{"compound": "CaNiCu2", "space_group": "R-3m", "method": "r2SCAN", "unscreened plasma energy of free electrons [eV]": 4.00, "least unscreened plasma energy over polarisations [eV]": 3.87, "lowest plasmon [eV]": 9.79, "plasmonic quality −ε1/ε2 at 633 nm": 0.34, "sunlight absorbed by an opaque piece [%]": 36, "daylight through a 10 nm film [%]": 28}
{"compound": "Cs3Pb2I2Br5", "space_group": "I4/mmm", "method": "r2SCAN+rVV10 shifted to the HSE06 gap", "refractive index at long wavelengths": 2.02, "electronic permittivity": 4.08, "refractive index at 589 nm": 2.17, "birefringence at long wavelengths": 0.025, "birefringence at 589 nm": 0.009, "onset of direct absorption at 1 per μm [eV]": 2.53}
{"compound": "MgAg7Zn5", "space_group": "Imm2", "method": "r2SCAN", "volume [Å³ per atom]": 16.6}
{"compound": "Sr3Mn2VO9", "space_group": "P2/c", "method": "r2SCAN+U", "mean electron effective mass [electron masses]": 0.65}